Simulation summary

Q: What does r2SCAN give for FeCuP (P4/nmm)?
A: The E_form is -0.18 eV atom⁻¹.

Q: What does r2SCAN give for Al6PAs3Sb2 (P-4m2)?
A: The E_form is -0.49 eV atom⁻¹.